DFT results

bare TiN(100), reaction RuCp2 → C10H9Ru* + H* (by C-H scission, with the H going to the surface's N; RuCp2 = bis(cyclopentadienyl)ruthenium) at a full inhibitor layer of aniline (bound by aniline → C6H6N* + ½ H2; 4.5 per nm²), 1.78 nm² cell, gas at 10 Pa / transition-state theory on optB88-vdW//r²SCAN+rVV10 (remark: not checked against measurements; from a constrained structure, not a true saddle; its electronic state is in doubt; the final products' energy is unknown; with estimated vibrations) / log10(r_net / s⁻¹) per site at 150 °C, competing reactions neglected -49.1 / log10(r_net / s⁻¹) per site at 250 °C, competing reactions neglected -39.7 / log10(r_net / s⁻¹) per site at 350 °C, competing reactions neglected -33.2
Ni(CH2CHCH2)* dissociation to Ni(CH2CHCH)* + H* on the NiSi(111) surface exposing both Ni and Si / rev-vdW-DF2 (remark: the barrier may be too low, as DFT didn't follow the whole path) / breaking C-H bond distance at the TS 1.75 Å / imaginary frequency of the transition state (magnitude, rigid slab) 866 cm-1 / net Bader charge of the adsorbate at the transition state -0.96 e / ZPE correction to the forward barrier -0.16 eV
reaction of adsorbed Ta(CH3) with adsorbed H to give adsorbed Ta and adsorbed CH4 on the Al-terminated (110) surface of Al3Ta / harmonic transition-state theory on r²SCAN+rVV10//rev-vdW-DF2 (remark: the same calculation in rev-vdW-DF2 missed its lab check on barriers; the saddle is only one stage's, and another may be higher; a lower minimum lies just before the saddle; DFT didn't follow the whole path) / log10 of the forward rate constant in site⁻¹ s⁻¹ at 200 °C and unit coverages 9.0 / log10 of the forward rate constant in site⁻¹ s⁻¹ at 300 °C and unit coverages 9.7 / log10 of the forward rate constant in site⁻¹ s⁻¹ at 400 °C and unit coverages 10.2
gaseous ReO3(OH), name: hydroxotrioxorhenium / r²SCAN-D4//ωB97X-D3(BJ) (remark: not checked against measurements) / IE_v 11.72 eV / adiabatic IP 11.44 eV / vertical first electron affinity 0.78 eV / adiabatic EA 1.45 eV / anion VDE 2.28 eV
rutile-type TiO2 with 2 Ce substituted for Ti per 8 formula units, one quasi-random cell, stress-free, space group P1, the ideal rutile cell's axes a ≤ b, single domain at 0 K and fixed strain / PBEsol (remark: the same calculation in r2SCAN+rVV10 missed its lab check; the rutile cell is partly reconstructed; the cell is polar, so this may be a frozen ferroelectric's response; undoped rutile TiO2 comes out much too soft) / ΔD/(ε0 ΔE) along a between E = ±1 MV/cm 71.4 / field-induced polarization along a at 1 MV/cm (stiffer sense) 6.02 μC cm⁻² / stored energy density at 1 MV/cm along a (stiffer field polarity) 2.97 J/cm³ / induced polarization along the a axis at 1 MV/cm for the softer field polarity 6.44 μC cm⁻² / energy-storage density W at E = 1 MV/cm (E ∥ a, softer sense) 3.25 J/cm³
cubic NiZnSb (space group #216) / LAK (remark: not checked against measurements) / G/A (ballistic) across (001) 0.747 ×10¹⁵ S/m² / G/A (ballistic) across (110) 0.736 ×10¹⁵ S/m² / G/A (ballistic) across (111) 0.783 ×10¹⁵ S/m² / average Sharvin conductance per unit area over all plane orientations 0.757 ×10¹⁵ S/m²
amorphous In-Ga-Zn-O (In:Ga:Zn = 1:1:2), Zn atom (bonded to 4 O; 3.80 Å from the defect) at an O vacancy (charge +2; the missing O was bonded to 1 In and 3 Zn; nearest metals In at 2.1 Å, Zn at 2.3 Å, Zn at 2.5 Å, Zn at 2.8 Å and Ga at 3.4 Å) / LAK on r²SCAN geometries (remark: such values missed their lab check; a learned potential made the glass) / nuclear quadrupole coupling constant C_Q of ⁶⁷Zn 21.0 MHz
polar orthorhombic (Pca21) HfO2 with uncompensated vacancies on 6.25% of the O sites, stress-free, Hf32O60 cell / r²SCAN+rVV10 (remark: not checked against measurements) / K_VRH 205 GPa / polycrystalline shear modulus in the Hill approximation 115 GPa